DFT results

Formula  Symmetry  System  Functional  Remark  Result
tetragonal Al4Ga3Ba  P4/mmm, No. 123  -  HSE06 hybrid DFT  -  volume per atom 21.2 Å³/atom
tetragonal Co2CaSiSb  I4mm, No. 107  +1.2% (001) biaxial strain  r2SCAN meta-GGA  -  unit cell dimension a 4.023 Å; lattice constant c 10.63 Å; crystal density 5.942 g/cm³; average nearest-neighbor distance 2.469 Å; minimum first-shell coordination distance d_min of Sb 2.488 Å; longest center-to-vertex distance in the Sb coordination polyhedron 2.488 Å
Sn3SiS8  P-4  -  PET-OMAD-S (machine-learned potential)  -  B0 19 GPa
Sr2CoIrIn4  Amm2  -  rev-vdW-DF2  doubtful: it includes the strain energy of another functional's geometry  ΔHf -0.30 eV atom⁻¹